Computed values

alpha-magnesium sesquicarbide (001) surface, slab thickness = 9.3 Å by HSE -> calculated electronic band gap 1.71 eV
tetragonal HfS (hafnium monosulfide) (space group I4$_1$md, #109) by HSE -> calculated electronic band gap 0.32 eV
orthorhombic La$_5$CoAu$_2$ (100) surface (space group Pbam, #55), slab thickness = 13.5 Å by HISS -> calculated electronic band gap 0.00 eV
CuSbTe (space group Pnma), (001) surface, 9.0 Å film by LDA -> calculated electronic band gap 0.00 eV
TiPd, (010) slab, thickness t ≈ 11 Å (ordered-cell indices), Pt substitution at the outermost Pd sites by HSE -> calculated electronic band gap 0.00 eV
monoclinic Ag$_4$TaVP$_2$O$_{12}$ (space group Cm, #8) by HSE -> calculated electronic band gap 2.74 eV
LaPtAuAl2, (100) film, about 9 Å thick (on the ordered crystal's own axes), with Cd for the outermost Al by GGA-PBEsol -> calculated electronic band gap 0.00 eV
YbPdZn, (001) film, about 8 Å thick, with La for the outermost Yb by HSE -> calculated electronic band gap 0.00 eV
tetragonal Zr$_6$Ti$_3$VAg$_2$ (space group I4mm, #107) by LDA -> calculated electronic band gap 0.00 eV
monoclinic SnAsTe$_3$ (space group P2$_1$/m, #11) by HSE -> calculated electronic band gap 0.00 eV
tetragonal Y$_5$SbBi$_4$ (110) surface (space group I4/m, #87), slab thickness = 13.9 Å by OFR2 -> calculated electronic band gap 0.00 eV
monoclinic Ti$_3$Pd$_7$ (100) surface (space group C2/m, #12), slab thickness = 13.7 Å by GGA-PBEsol -> calculated electronic band gap 0.00 eV
Ti2Zn5Si (space group Pbam), (100) surface, 8.2 Å film by r²SCAN -> calculated electronic band gap 0.00 eV
Al$_2$Cu, (010) slab, approximately 8 Å thick, {110} in cubic notation, with ruthenium replacing the outermost copper by HSE -> calculated electronic band gap 0.00 eV
Y3Pd2 (space group P4/mbm), (100) surface, 3.8 Å film by HISS -> calculated electronic band gap 0.00 eV
Ru$_2$CoCuAl$_4$, (110) slab, ~8 Å thick by LDA -> calculated electronic band gap 0.00 eV
orthorhombic Mg$_6$AgAl (space group Fmmm, #69) by TASK -> calculated electronic band gap 0.00 eV
rhombohedral YAu$_4$Zn$_3$ (10$\bar{1}$0) surface (space group R$\bar{3}$m, #166), slab thickness = 5.1 Å by r²SCAN -> calculated electronic band gap 0.00 eV
PdIn4 (space group P4/nbm), (001) surface, 17.4 Å film by GGA-PBEsol -> calculated electronic band gap 0.00 eV
cubic TiPdZnAl (110) surface (space group F$\bar{4}$3m, #216), slab thickness = 6.5 Å by HSE -> calculated electronic band gap 0.00 eV
Hf2AlB6, (10-10) film, about 9 Å thick ({11-20} on the underlying hexagonal axes), with Ti for the outermost Hf by HSE -> calculated electronic band gap 0.00 eV
monoclinic TaPt$_2$SeS$_4$Te (space group Cm, #8) by HSE06+D3(BJ) -> calculated electronic band gap 0.00 eV
tetragonal Np$_2$Pt$_2$In (100) surface (space group P4/mbm, #127), slab thickness = 7.6 Å by r²SCAN+SOC -> calculated electronic band gap 0.00 eV
tetragonal Ti$_2$PdCu$_2$ (110) surface (space group P4/nmm, #129), slab thickness = 4.5 Å by HSE -> calculated electronic band gap 0.00 eV
tetragonal Hf$_2$ZnIn (110) surface (space group P4/mmm, #123), slab thickness = 6.4 Å by GGA-PBEsol -> calculated electronic band gap 0.00 eV
Na2Cd2AsP (space group P-4m2) by LC-ωPBE -> calculated electronic band gap 4.92 eV
tetragonal Ir$_4$Co (110) surface (space group I4/m, #87), slab thickness = 12.6 Å by HSE -> calculated electronic band gap 0.00 eV
monoclinic Ba$_2$SrSTeSe (space group Pm, #6) by HSE -> calculated electronic band gap 2.64 eV
rhombohedral Ag$_2$PbMnCl$_6$ (11$\bar{2}$0) surface (space group R$\bar{3}$, #148), slab thickness = 13.3 Å by HSE -> calculated electronic band gap 4.16 eV
Mg$_3$PdZn, (110) slab, thickness t ≈ 9 Å (ordered-cell indices), Cd substitution at the outermost Mg sites by r²SCAN -> calculated electronic band gap 0.00 eV
orthorhombic Ti$_3$Ru (010) surface (space group Immm, #71), slab thickness = 4.4 Å by HSEsol -> calculated electronic band gap 0.00 eV
orthorhombic SrMgGe (100) surface (space group Pnma, #62), slab thickness = 7.8 Å by GW (G₀W₀@r²SCAN) -> calculated electronic band gap 0.28 eV